Calculated properties

| Crystal | Space group | Method | Remark | Energy of formation [eV/atom] |
|---|---|---|---|---|
| MoHf | Cmmm, No. 65 | DFT-r2SCAN | - | 0.09 |
| AgBiO2 | P4mm | optB88-vdW | - | -0.77 |
| GaCoMnV | P-43m, No. 215 | DFT-PBE | - | -0.30 |
| SiGe | P3m1 | DFT-r2SCAN | - | 0.03 |
| In3PSb2 | P3m1, No. 156 | DFT-PBE | doubtful: it includes the strain energy of another functional's geometry | -0.11 |
| Sc2PBr | P4/mmm | DFT-PBEsol | - | -1.01 |
| Mg7Se2Te5 | R3m | PET-OMat-S (machine-learned potential) | - | -0.97 |
| GaAl5PAs5 | Cm | DFT-r2SCAN | - | -0.62 |